{"compound": "ZnRhF6 (zinc rhodium fluoride)", "space_group": "R-3", "system": "Rh-site Mo, site fraction 1/4", "method": "PBEsol+DMFT", "max. long-lived d moment (PM state) [μB]": 0.940, "maximum equal-time d-shell moment [μB]": 1.329}
{"compound": "CoRh3As4P4", "space_group": "P1", "method": "r²SCAN", "CBM effective mass [mₑ]": 1.03}